Computed values

compound; space group; system; method; result; expt.
Pt3TeS2Se3; Cm; -; PBEsol; DOS within ~0.4 eV of E_F 0.234 states/eV per atom; -
Ga3PSb2; P3m1; -; HISS+SOC; cell volume per atom 25.4 A^3/atom; -
LaCoO3; Imma; on the lattice of LaAlO3; HISS; net spin moment 0.00 μ_B/atom; LaCoO3 (phase not stated): saturation moment per atom = 0.14 μB (film, 10 K, epitaxially strained on LSAT(111))
TiSe2; Pnma; -; PBEsol+DMFT; "long-time d-shell moment in the paramagnet (maximum over sites) 0.074 μB; largest equal-time local magnetic moment of any d shell 1.533 μB; quasiparticle mass renormalization 1.100"; -